First-principles data

ThAl3 (Pm-3m) | DFT-r2SCAN | density 6.02 g/cm³ | energy above competing phases 128 meV/atom | cohesive energy 4.48 eV/atom | states at Fermi level 0.48 per eV per atom; vs experiment: ThAl3 (hexagonal, P63/mmc): density 6.14 g/cm³ (powder, experimental density; X-ray density is identical)